Computed values

formula	space group	system	functional	remark	result
CH$_{3}$C(C)CH(ads) → CH$_{3}$CC(ads) + CH(ads) on RuAl(100) with Al termination	-	-	r2SCAN+rVV10//rev-vdW-DF2	the same calculation in rev-vdW-DF2 missed its lab check	reaction barrier measured from the adsorbed reactant 1.68 eV
gas-phase reaction Hf(CH3O)(MeCp)2(CH3) + Si(OH)(NH2)3 → Hf(OSi(NH2)3)(MeCp)2(CH3) + CH3OH	-	second reactant: a molecular model of a silanol on nitride; surface modeled: silicon nitride	PW6B95-D3(BJ)//ωB97X-D3(BJ)	not checked against measurements	298 K activation enthalpy for the singlet channel measured from the separated-reactant asymptote -10.5 kJ/mol
VSi$_{2}$ (vanadium disilicide)	P6$_{2}$22	vanadium on the silicon site	RPBE + dilute-defect thermodynamics with r2SCAN vibrations	not checked against measurements	log10 of the equilibrium defect concentration per lattice site at 400 °C in the stoichiometric crystal -13.7; log10 of the equilibrium defect concentration per lattice site at 400 °C with 0.2 at.% excess Si -29.8; log10 of the equilibrium defect concentration per lattice site at 400 °C with 0.2 at.% excess V -2.7
germanium-I	-	Te$_{Ge}$, charge +2	HSE06 hybrid DFT	from a small supercell, whose images affect the defect strongly	isotropic on-site force constant of Te 8.4 eV/Å²
gas-phase reaction GaH3(PH3) → GaH3 + PH3	-	-	CCSD(T)//PBE0-D3(BJ)	-	bond strength as the dissociation enthalpy at T = 298 K 47.7 kJ/mol
extra barium atom in organosilicate glass (SiCOH) in which every Si bears one methyl group	-	charge +1, mean over cells' lowest sites	r2SCAN meta-GGA	this method missed its lab check; the glass is a bond-switching model	distance from Ba to its nearest neighbor 2.81 Å
4H-silicon carbide	-	Cu$_{Si}$, on the hexagonal site of Si, net spin 2 μB at charge -1 and 1 μB at charge -2	DD-r2SCAN	-	transition level ε(-1/-2) measured from the VBM 2.05 eV; transition level ε(-1/-2) measured down from the CBM 1.45 eV
(101)-oriented alpha-cristobalite SiO$_{2}$ with 4.9 Q3 Si-OH surface sites per nm²	-	band of the Mo-O stretch of O bonded to Mo (one mode per cell) at the reacting site after the step O-H* + MoOCl4 → O-MoOCl3* + HCl, 1.6 nm² cell	rev-vdW-DF2	the product may have lower forms	avg. bond length (stretching bonds) 1.666 Å
In in place of one Al atom 2.7 Å below the Al-terminated γ-TiAl(110) surface	-	indices of the four-atom cell	r2SCAN+rVV10 on rescaled rev-vdW-DF2 geometries	the same calculation in rev-vdW-DF2 missed its lab check on pure metals; the slab may have a lower magnetic state	energy change on replacing one aluminum atom with indium drawn from gaseous InH$_{3}$ less 3/2 H$_{2}$, the removed atom going to solid aluminum -1.54 eV; seg. energy (ref. like site at depth 5.5 Å, negative favors this site) -0.01 eV
reaction 11/3 TiSi2(s) + Ti(CH3)2Cp2(g) → 22/3 SiC(s) + 14/3 TiC(s) + 8 H2(g)	-	-	r2SCAN+rVV10//rev-vdW-DF2	this method missed its lab check, putting depositions too far uphill	reaction energy (electronic) -6.89 eV; thermodynamic driving force as ΔG of reaction at 200 °C, each gas at 1 bar -11.80 eV; thermodynamic driving force as ΔG of reaction at 300 °C, each gas at 1 bar -12.46 eV; thermodynamic driving force as ΔG of reaction at 400 °C, each gas at 1 bar -13.13 eV
the gas-phase ligand exchange TiBr4 + Si2H6 → TiHBr3 + SiH3SiH2Br	-	-	transition-state theory with Eckart tunneling on r2SCAN-D4//ωB97X-D3(BJ)	not checked against measurements	decadic logarithm of the reaction rate constant in cm³ per molecule per second at 100 °C in the high-pressure limit -29.9; decadic logarithm of the reaction rate constant in cm³ per molecule per second at 200 °C in the high-pressure limit -26.5; decadic logarithm of the reaction rate constant in cm³ per molecule per second at 300 °C in the high-pressure limit -24.2; decadic logarithm of the reaction rate constant in cm³ per molecule per second at 400 °C in the high-pressure limit -22.6
NiSi	Pnma	0.2 at.% excess Si	PBEsol + dilute-defect thermodynamics	the same calculation in r2SCAN missed its lab check on diffusion in compounds; a lower path may exist	apparent activation energy of b-axis diffusion at 300 °C, Ni vacancy mechanism, formation plus migration 2.14 eV; apparent b-axis diffusion activation energy at 300 °C, Si antisite–vacancy complex mechanism, formation plus migration 1.92 eV